Computed values

gas-phase bond cleavage in SnH2(OH)2⁻ yielding SnH(OH)2 + H⁻ was studied in ωB97M-V//ωB97X-D3(BJ) (remark: not checked against measurements), where its E_diss at 0 K equals 2.50 eV.

Within RPBE, HCl on unpassivated, bare Ni(100) (undissociated, 1.04 molecules/nm²) (remark: the same calculation in r2SCAN+rVV10 missed its lab check; at best metastable, as a reacted form is lower in r2SCAN+rVV10) is found to have an Ead (negative values indicate attraction to the surface) of -0.04 eV.